a C vacancy near the interface of SiO2 on 4H-SiC(1-100) (5.6 Å into the 4H-SiC from interface 2, at a site bonded to 4 Si) was studied in DFT (r2SCAN) (remark: one site in one model; the same calculation in HSE06 missed its lab check), where its Fermi level above the 4H-SiC VBM at which charge states +2 and +1 have equal formation energy equals 1.13 eV, its Fermi level above the 4H-SiC VBM at which charge states +1 and 0 have equal formation energy equals 1.40 eV, its Fermi level above the 4H-SiC VBM at which charge states 0 and -1 have equal formation energy equals 2.21 eV and its Fermi level above the 4H-SiC VBM at which charge states -1 and -2 have equal formation energy equals 2.36 eV.